crystal & symmetry & theory & result & experiment \\
\hline
B1 AgF & - & PBE+D3(BJ) & calculated VBM–CBM gap 0.0 eV & band gap = 2.8 eV \\
HfZrNb$_2$N$_4$ & Pmm2 & DFT-PBE & cell volume per atom 11 Å^3/atom & - \\
Mg2Zn3O5 & R3m & BLYP+D3 & calculated VBM–CBM gap 1.5 eV & Zn0.6Mg0.4O (alloy, wurtzite, P63mc): optical gap = 4.35 eV (film, 298 K, direct-gap plot, excitonic edge, barrier layer, optical transmittance) \\
HfPtSi & Pnma & DFT-PBE & formation energy per atom -1.1 eV/atom & - \\